DFT results

formula & functional & remark & standard deviation over sites of the transition level (+2/0) [eV] \\
\hline
oxygen vacancy in amorphous mixed Ga–Zn oxide, metal ratio Ga:Zn = 1:2 & HISS & a learned potential made the glass; not checked against measurements & 0.32 \\